{"formula": "MnCo2In3", "sg": "P4/mmm", "xc": "hybrid DFT (HSE06)", "net magnetic moment μ [μB/atom]": 1.34}
{"formula": "C7H7NO2S4", "sg": "P21/c", "case": "at 3 GPa", "xc": "HSE06+D3", "remark": "doubtful", "directionally averaged hole effective mass (harmonic mean) [m_0]": 4.307}
{"formula": "Nb6Au7", "sg": "R-3m", "xc": "vdW-DF2", "theoretical bandgap [eV]": 0.00}
{"formula": "CoNi2Cd", "sg": "P4/mmm", "xc": "DFT (LDA)", "electronic DOS in a window of about ±0.2 eV centered on the Fermi energy [states/eV per atom]": 0.983, "mean magnitude of the group velocity on the Fermi surface [10⁵ m/s]": 2.729, "spin polarization ratio near the Fermi energy [%]": -62.05, "largest atomic spin magnetic moment [μ_B]": 1.712}
{"formula": "Cs4Ca4AsPSb2", "sg": "C2", "xc": "DFT (r2SCAN)", "crystallographic density Dx [g/cm3]": 3.579, "average nearest-neighbor distance [Å]": 3.283}
{"formula": "Li3YBi2", "sg": "P-3m1", "xc": "DFT (LDA)", "theoretical bandgap [eV]": 0.00}
{"formula": "WGe4C5", "sg": "R3m", "case": "on the lattice of WSi4C5", "xc": "DFT (PBEsol)", "electronic DOS in a window of about ±0.2 eV centered on the Fermi energy [states/eV per atom]": 0.131}
{"formula": "AuAlS2", "sg": "R3m", "xc": "hybrid DFT (HSE06)", "E_form [eV per atom]": -0.63}
{"formula": "TiWMn", "sg": "I4mm", "case": "+2% biaxial strain in the (110) plane, other dimensions held", "xc": "DFT (r2SCAN)", "average nearest-neighbor distance [Å]": 2.585, "minimum first-shell distance around Ti [Å]": 2.632, "largest Ti–ligand distance in the first coordination shell [Å]": 3.239}
{"formula": "Hf2Ir3CuSi4", "sg": "P-4m2", "xc": "DFT (PBEsol)", "lowest Γ-point phonon frequency excluding acoustic modes (imaginary reported as negative) [cm⁻¹]": 63.15}
{"formula": "SrCa2As2", "sg": "P-3m1", "xc": "DFT (PBEsol)", "Debye characteristic temperature from elastic data [K]": 264.2}
{"formula": "KAlSeS", "sg": "P1", "xc": "DFT (PBEsol)", "mean atomic volume [Å^3/atom]": 27.7}